Simulation summary

## all-amorphous HfO2-on-In2O3 stack, Hf atom (bonded to 6 O at 2.11 to 2.23 Å and 1 F at 2.11 Å; bonded to the added F; 5.2 Å into the amorphous HfO2 from the interface) at an O vacancy with added F (charge +1; 5.5 Å into the amorphous HfO2 from the interface) in a stack
HSE06 ΔSCF results
remark: atoms' shifts narrowly missed their lab check; one small model of the interface; the frozen core made Hf's shifts 21% too large in test molecules
core-level shift (CLS) of Hf 4f from its mean binding energy inside the pristine (defect-free) amorphous HfO2: 0.75 eV

## cubic yttrium oxide, vacancy–hafnium complex (Va_Y–Hf_Y), charge -2, on the Y site with 6 O at 2.28 Å and the Y site with 6 O at 2.25 to 2.33 Å, atom: Hf with 6 O at 1.99 to 2.26 Å, part of the defect
HSE06 ΔSCF on r2SCAN geometries results
remark: such values missed their lab check, which had only other elements; the frozen core may make Hf's shifts 10 to 20% too large
Hf 4f BE shift referenced to the hafnium-on-yttrium defect with charge +1: -1.10 eV

## orthorhombic Hf0.5Zr0.5O2(100) on amorphous SiO2, Hf atom (bonded to 1 N at 2.00 Å and 5 O at 2.00 to 2.31 Å; bonded to the added N; 0.6 Å into the orthorhombic Hf0.5Zr0.5O2 from the interface) at an O vacancy with added N (charge -1; 0.8 Å into the orthorhombic Hf0.5Zr0.5O2 from the interface) in a stack
HSE06 ΔSCF results
remark: atoms' shifts narrowly missed their lab check; one small model of the interface; the alloy is an ordered stand-in; the frozen core made Hf's shifts 21% too large in test molecules
hafnium 4f binding-energy shift relative to the mean line inside defect-free orthorhombic Hf0.5Zr0.5O2: -0.73 eV

## all-amorphous HfO2-on-Al2O3 stack, Hf atom (bonded to 5 O at 1.97 to 2.11 Å; 6.0 Å from the defect's centre; 0.8 Å into the amorphous HfO2 from the interface) at interstitial H (charge +1; 1.9 Å into the amorphous Al2O3 from the interface) in a stack
r2SCAN ΔSCF on HSE06 geometries results
remark: atoms' shifts narrowly missed their lab check; one small model of the interface; the frozen core made Hf's shifts 21% too large in test molecules
Hf 4f core-level shift relative to the same atom in the defect-free structure: 0.13 eV

## HfO2 (monoclinic, (001) orientation) on SiO2 (amorphous), Hf atom (bonded to 5 O at 1.92 to 2.18 Å; 3.6 Å from the defect's centre; 1.2 Å into the monoclinic HfO2 from the interface) at an O vacancy (charge +2; 3.4 Å into the monoclinic HfO2 from the interface) in a stack
HSE06 ΔSCF results
remark: atoms' shifts narrowly missed their lab check; one small model of the interface; atoms move off their sites; the defect has rebonded away from its first site; the frozen core made Hf's shifts 21% too large in test molecules
Hf 4f core-level shift relative to the same atom in the defect-free structure: 1.25 eV

## amorphous HfO2 on monolayer WSe2, Hf atom (bonded to 7 O at 1.78 to 2.57 Å; 1.8 Å from the defect's centre; 2.4 Å into the amorphous HfO2 from the interface) at an O dangling bond (backed by one Hf) (charge -1; 1.0 Å into the amorphous HfO2 from the interface) in a stack
HSE06 ΔSCF on HSE06+D3(BJ) geometries results
remark: atoms' shifts narrowly missed their lab check; one small model of the interface; the frozen core made Hf's shifts 21% too large in test molecules
Hf 4f core-level shift relative to the same atom in the defect-free structure: -1.34 eV

## AlN (aluminum nitride), magnesium–hafnium complex (Mg_Al–Hf_Al), charge 0, atom: Hf with 5 N at 1.98 to 2.92 Å, part of the defect
r2SCAN ΔSCF results
remark: such values missed their lab check, which had only other elements; the frozen core may make Hf's shifts 10 to 20% too large
Hf 4f BE shift referenced to the hafnium-on-aluminum defect with charge +1: -0.65 eV
Hf 4f BE shift due to initial-state effects, relative to the Hf-on-Al defect at q = +1: -0.65 eV
Hf 4f XPS shift due to final-state effects (referenced to hafnium substituting for aluminum in the +1 charge state): 0.00 eV

## hexagonal lanthanum oxide [P-3m1], strontium–hafnium complex (Sr_La–Hf_La), charge 0, on the O site with 4 La at 2.37 to 2.45 Å, atom: Hf with 6 O at 2.08 to 2.20 Å, part of the defect
r2SCAN ΔSCF results
remark: such values missed their lab check, which had only other elements; the frozen core may make Hf's shifts 10 to 20% too large
Hf 4f BE shift referenced to the hafnium-on-lanthanum defect with charge +1: -0.14 eV
Hf 4f BE shift due to initial-state effects, relative to the Hf-on-La defect at q = +1: -0.14 eV
Hf 4f XPS shift due to final-state effects (referenced to hafnium substituting for lanthanum in the +1 charge state): 0.00 eV